DFT-PBEsol predicts that GeSiN2O (Cm) (-1.5% biaxial strain in the (001) plane) has an energy relative to the unstrained cell of 4.682 meV/atom and a mean in-plane stress, positive in tension of -4.036 GPa.

DFT (r2SCAN) predicts that InKCs2I6 (Fm-3m) (+2.4% biaxial (001) strain at constant perpendicular cell length) has a mean electron mass of 0.39 m_e.

PET-OMAD-S+D3(BJ) (machine-learned potential) gives Hg2Cd2STe3 (Pm) (remark: without LO-TO splitting) a top optical phonon of 264 cm-1.

DFT (r2SCAN) predicts that rock-salt MgSe has a shear modulus (Hill average) of 45.07 GPa, a Young's modulus (Hill average) of 110.5 GPa, an elastic constant C11 of 125.5 GPa, an elastic constant C12 of 37.94 GPa and an elastic constant C44 of 45.96 GPa.

DFT (r2SCAN) gives MgSiAs2O8 (Amm2) (+2% uniaxial strain parallel to [010]) a mean electron mass of 0.41 m_e.

SCAN predicts that Mg2Co3Pt3C2 (P-4m2) has a net moment of 0.50 μB/atom.

DFT-PBE gives Zn3Al2S6 (R3) a computed smallest direct gap of 2.585 eV.

DFT (r2SCAN) predicts that TaZrHf2Si4 (Pmm2) has a volume of 17.3 Å³/atom.

HSE06@PBE gives Mo3WS8 (Pmm2) (+2% biaxial strain parallel to (010)) a computed band gap of 1.15 eV.

DFT-PBE gives GaInPAs (P3m1) (remark: without LO-TO splitting) a top optical phonon of 305 cm-1.

PET-OMat-S (machine-learned potential) predicts that HfNb3S8 (P4/mmm) (at 5 GPa) has a volume of 18.4 Å³/atom.

MACE-MPA-0 (machine-learned potential) gives TiHfLaLiO6 (F-43m) a volume of 12.7 Å³/atom.

As measured, unstrained BiOF (matlockite (PbFCl) type, P4/nmm) has a band gap of 3.6 eV. GW (G₀W₀@PBE) gives BiOF (R-3m) (-1.2% biaxial strain parallel to (0001)) a computed smallest direct gap of 4.221 eV.

DFT (r2SCAN) predicts that Al2B2N3As (P-6m2) (remark: doubtful: it includes the strain energy of another functional's geometry) has an energy of formation of -0.25 eV/atom.

MACE-MPA-0 (machine-learned potential) predicts that Nb2C (P-3m1) (+2.4% biaxial strain parallel to (0001)) has a volume of 14.5 Å³/atom.

rev-vdW-DF2 predicts that SnGeSb4Te8 (P2/m) (+1.5% uniaxial strain parallel to [100]) has a volume of 32.1 Å³/atom.

AM05 gives RuMoWTa (F-43m) (+2% biaxial strain parallel to (001)) a volume of 15.7 Å³/atom.

GFN1-xTB (tight binding) gives In2GaAlP4 (P-4m2) (-1% biaxial strain in the (001) plane) an energy relative to the unstrained cell of 1.397 meV/atom and a mean in-plane stress, positive in tension of -0.927 GPa.

AM05 gives InGaZnO4 (R3m) (-1% uniaxial strain along [11-20]) (remark: doubtful) a hole mass (harmonic mean over directions) of 1.032 m_e.

vdW-DF2 predicts that VTi3B4 (Pm) (+3% biaxial (001) strain at constant perpendicular cell length) has a density of states within about 0.2 eV of the Fermi level of 0.583 states/eV per atom, an energy relative to the unstrained cell of 29.02 meV/atom and a mean in-plane stress, positive in tension of 13.03 GPa.

PET-OMat-S (machine-learned potential) gives HgZn3STe3 (P3m1) an energy of formation of -0.40 eV/atom.

DFT (r2SCAN) predicts that CrCo4SbO8 (C2/m) has a largest spin moment on one atom of 2.850 μB.

DFT (r2SCAN) gives BiScNa2Sb (P4/nmm) a density of states within about 0.2 eV of the Fermi level of 0.830 states/eV per atom.

PET-OMat-S (machine-learned potential) predicts that AlCuRh (P3m1) has a bulk modulus of 147 GPa.